An O atom (bonded to 4 In; 3.02 Å from the defect) at an O vacancy (charge +2; the missing O was bonded to 1 In, 1 Ga and 1 Zn; nearest metals In at 2.1 Å, Ga at 2.1 Å, Zn at 2.4 Å, In at 3.2 Å and Ga at 3.3 Å) in amorphous 3:1:1 indium-gallium-zinc oxide was studied in LAK on r2SCAN geometries (remark: such values missed their lab check; a learned potential made the glass), where its ¹⁷O quadrupolar coupling constant C_Q equals 2.98 MHz.
Hg on Ti's site in rutile TiO2 (space group P42/mnm) (net spin 0 μB at charge 0 and 1 μB at charge -1, in a metastable form at charge -1) was studied in r²SCAN (remark: one charge is never the lowest (negative U); one charge would lose its carrier to a band; depends on the cell's size; the host also self-traps holes; such energies were too low in their lab check), where its photon energy of vertical emission on hole capture at charge -1, if radiative equals 2.01 eV.
the gas-phase protolysis RuCl2(CO)3 + HI → RuClI(CO)3 + HCl was studied in transition-state theory with Eckart tunneling on ωB97M-V//ωB97X-D3(BJ) (remark: this method missed its lab check on rates; in ωB97M-V at 300 °C it's limited by collisions, so only an upper bound; overstated, as the saddle lies below the reactants), where its base-10 logarithm of the high-pressure-limit probability of reaction per collision at 100 °C equals 0.0, its base-10 logarithm of the high-pressure-limit probability of reaction per collision at 200 °C equals 0.0, its base-10 logarithm of the high-pressure-limit probability of reaction per collision at 300 °C equals 0.0 and its base-10 logarithm of the high-pressure-limit probability of reaction per collision at 400 °C equals 0.0.
Within HSE06, a Co atom occupying a Ga lattice site in monoclinic gallium(III) oxide (Ga sublattice position coordinated by 6 O atoms, mean separation 2.00 Å, total spin magnetization 2 μB (charge state 0), 3 μB (charge state -1), metastable state of the 0 defect) (remark: a lower electronic state was found; the host also self-traps holes; such barriers missed their lab check, and real ones can be far lower) is found to have an E_b (Marcus), hole capture, q = -1 of 0.20 eV.
A Zn atom (bonded to 4 O at 1.98 to 2.11 Å) in amorphous 2:1:2 indium-gallium-zinc oxide (no defects, quench #6) was studied in HSE06 on r2SCAN geometries (remark: such values missed their lab check; a learned potential made the glass), where its C_Q(⁶⁷Zn) equals 26.5 MHz.
Within rev-vdW-DF2, the band of the Si-Cl stretch of Cl bonded to Si (one mode per cell) at the reacting site after the step O-H* + SiMe3Cl → O-SiMe2Cl* + CH4 on a-SiO₂ (4.1 OH/nm²) (cell covering 1.5 square nanometres) (remark: such values missed their lab check in r2SCAN+rVV10; one small patch, and a learned potential made the glass; the product may have lower forms; less sure, as it couples to atoms that were held) is found to have a harmonic vibrational wavenumber ν̃ of 446 cm-1.
Within r²SCAN, an O atom (bonded to 4 Zn at 1.95 to 2.06 Å) in In-Zn-O in the amorphous phase (In:Zn at. ratio 1:2) (no defects, quench #5) (remark: such values missed their lab check; a learned potential made the glass) is found to have a ¹⁷O quadrupolar coupling constant C_Q of -2.11 MHz and an EFG tensor asymmetry of 0.74.
Within r2SCAN+rVV10, (0001)-oriented wurtzite Al₀.₈₆Sc₀.₁₄N between shorted (111)-oriented tantalum electrodes (8 cation planes thick, ordered alloy with zigzag chains of the rarer cation, bcc Ta strained to fit the film, abrupt single-domain model, planes counted from the interface that the polarization points away from) (remark: not checked against measurements; an electrode reconstructed) is found to have an out-of-plane polar cation–anion displacement in cation layer 7 of 0.55 Å and an out-of-plane polar cation–anion displacement in cation layer 8 of 0.61 Å.
Within BEEF-vdW on rescaled rev-vdW-DF2 geometries, Ru in place of one Ti atom 1.3 Å below the Si-terminated C49-TiSi2(021) surface (axes a < c < b) (remark: the same calculation in rev-vdW-DF2 missed its lab check on pure metals; the real surface would probably be partly covered by its own adatoms) is found to have an energy to replace one titanium atom with ruthenium using the elemental solids as reservoirs of 0.99 eV and a ΔE_seg (this site minus the equivalent site at 4.5 Å depth) of -0.66 eV.
A N atom occupying an O lattice site in m-zirconium dioxide (O sublattice position coordinated by 3 Zr atoms, mean separation 2.09 Å, total spin magnetization 1 μB (charge state +4), 0 μB (charge state +3), metastable state of the +4 defect) was studied in DD-r2SCAN (remark: it has rearranged away from the named sites; one charge is never the lowest (negative U); the spin is unsure; such values missed their lab check), where its full width at half maximum of the emission band at 0 K for electron capture at charge +4 equals 0.62 eV.
Within rev-vdW-DF2, MoO₂Br₂ adsorbed on Si-terminated Mo₃Si(110) precovered with 17.7 Mo per nm² (1.35 nm² of surface per periodic cell) (remark: it may split as it lands) is found to have a net Bader charge of the adsorbate of -2.11 e, a Δφ on adsorption of 0.60 eV and a highest harmonic vibrational frequency of the adsorbate of 632 cm-1.
the aqueous cleavage of the Sn-O bond of Sn(OH)3-OIn(OH)2(H2O) (a cluster model of an oxide of In, Ga, Zn or Sn, such as IGZO or ITO) by water (pure-water hydrolysis, 3 explicit water molecules added) was studied in B3LYP-D4/C-PCM (remark: this method missed its lab check; the metal has fewer neighbors than in many solids, so may react far more easily than its film; the metal may hold too few waters; ωB97M-V's barriers on metals are below measured ones; forms with a further bridge, which can be much lower, were left out), where its free energy rise between the two structures that determine the ωB97M-V barrier (25 °C) equals 49.8 kJ mol⁻¹.
The N–W complex (N_O–W_Hf) in ordered Hf₀.₅Zr₀.₅O₂ (space group Pc) (polar orthorhombic phase, Hf and Zr in alternate (001) planes, charge -1, spin 1, on the O site with 2 Hf and 2 Zr at a mean 2.19 Å, about C1 symmetry, nucleus: Zr with 7 O at 2.04 to 2.25 Å, 3.44 Å from the atom with the most spin) was studied in DD-PBE0 on HSE06 geometries (remark: hardly checked against measurements for such a metal; the isotropic part lacks core polarization), where its ⁹¹Zr anisotropic hyperfine coupling constant b (A∥ = a + 2b) equals -0.29 MHz.
Within LAK on r2SCAN geometries, an O atom (bonded to 2 In and 1 Zn; to 2 In, 1 Ga and 1 Zn without the defect; 2.52 Å from the defect) at interstitial H (charge +1; as a hydroxyl; nearest metals In at 2.8 Å, Zn at 2.8 Å, In at 2.9 Å, Ga at 3.4 Å and In at 3.7 Å) in amorphous 10:1:1 indium-gallium-zinc oxide (remark: such values missed their lab check; a learned potential made the glass; includes a lasting rearrangement of the glass) is found to have a ¹⁷O quadrupolar coupling constant C_Q of 3.56 MHz.
Within B3LYP-D4/C-PCM with 12 explicit outer waters, aqueous [Pd(C2H8N2)(OH)(H2O)]⁺ (square planar, singlet, ligand bound by 2 amine N; ligand, in any protonation state: ethylenediamine) is found to have a ⟨r(Pd–N_amine)⟩ of 2.038 Å, an average Pd–O distance to the hydroxo ligands of 2.041 Å, an average Pd–OH₂ bond length of 2.102 Å, a number of hydrogen bonds accepted from the solute by outer-shell water molecules of 5 and a total number of HBs accepted from the outer solvating waters of 3.
The band of the N-H stretch of hydrogen-bonded NH bonded to two Si (the higher in wavenumber of 2 such; one mode per cell) at the reacting site after the step N-H* + SiHCl3 → N-SiHCl2* + HCl on β-Si₃N₄(0001) with 6.0 NH₂/nm² and 6.0 NH/nm² (cell covering 1.5 square nanometres) was studied in PBEsol (remark: such values missed their lab check in r2SCAN+rVV10; the product may have lower forms), where its harmonic vibrational wavenumber ν̃ equals 3078 cm-1.
the reaction [CH3][N]1[Si]2[N]([CH3])[C]12[CH3]* → cyclo[C(CH3)(NCH3)N(CH3)Si]* on Ni/Si-terminated NiSi(010) (axes b < a < c) was studied in harmonic transition-state theory on optB88-vdW//rev-vdW-DF2 (remark: the same calculation in rev-vdW-DF2 missed its lab check on barriers; a bond is so stretched that an adsorbate may be little more than its pieces; further bonds break past the saddle), where its log10(k_rev/s⁻¹) at 300 °C equals 13.1.
Within LAK ΔSCF on r2SCAN geometries, an In atom (neighbours O at 2.11, 2.13, 2.17, 2.20, 2.28 and 2.44 Å; nearest metal Zn at 3.05 Å; 2.27 Å from the defect) at an O vacancy (charge +2; the missing O was bonded to 2 In and 2 Zn; nearest metals Zn at 2.1 Å, In at 2.2 Å, In at 2.3 Å, Zn at 2.5 Å and Ga at 2.7 Å) in InGaZnO₄ quenched into the amorphous state at 3 K ps⁻¹ (remark: not checked against measurements; a learned potential made the glass; includes a lasting rearrangement of the glass; without the cell's charged background, about 0.2 eV higher per unit of positive charge) is found to have a ΔE_B(In 3d) with respect to the pristine-film In average of 0.09 eV.
Within PBE0-D3(BJ) on r2SCAN+rVV10 geometries, the reaction Si-O + HCl → Si-Cl + H-O of one molecule with one Si-O bond in BPSG oxide with atomic ratios B/Si = 3/14 and P/Si = 2/14 (simulation cell Si₂₈B₆P₄O₇₅) (at one 1.6 Å bond selected for low product energy, attacked Si coordinated by 4 O, leaving O by 1 B and 1 Si, Si–O–B angle 140°) (remark: the same calculation in r2SCAN+rVV10 missed its lab check on reaction energies; the glass is a bond-switching model) is found to have an energy of the product minus that of the free molecule plus the empty glass of -0.27 eV.
Within HSE06, a K atom occupying a Ti lattice site in rhombohedral BTO (space group R3m) (remark: the host's gap is unsure) is found to have a (−1/−3) defect level above the top of the valence band of 1.44 eV and a (−1/−3) defect level below the bottom of the conduction band of 2.72 eV.
Within rev-vdW-DF2, an ordered monolayer of the phosphonic acid C8H19O3P (R-PO(OH)2 → RPO3* + H2, R = octyl) on bare Ir(111) surface (4.49 molecules per square nanometre, with 2 in the computational cell) (remark: this kind of calculation missed its lab check; such tilts were far too large) is found to have an average inclination of the tails to the substrate normal of 39 deg.
the gas-phase dissociation SiEt(NMe2)2 → Si(NMe2)2 + C2H5 was studied in CCSD(T)//ωB97X-D3(BJ) (remark: not checked against measurements), where its bond cleavage energy at 0 K equals 1.56 eV.
An ordered monolayer of the phosphonic acid C2H7O3P (R-PO(OH)2 → RPO3H* + ½ H2, R = ethyl) on bare Ta(110) (5.21 molecules per nm², 2 per cell) was studied in optB88-vdW on rev-vdW-DF2 geometries (remark: this kind of calculation missed its lab check; such changes were mostly too negative; noisy by about 0.05 eV), where its work-function modification Δϕ due to the coating equals -2.80 eV.
Within r2SCAN+rVV10, a shorted capacitor of tetragonal (P4mm) KNbO3 (001) between Ru-ended RuAl(001) electrodes (16 cation planes thick, ending in NbO2 below and KO above, CsCl-type RuAl strained to fit the film, abrupt single-domain model, polarized toward the top interface) (remark: not checked against measurements) is found to have a mean out-of-plane polar cation–anion displacement δ_z in the bulk crystal of 0.14 Å.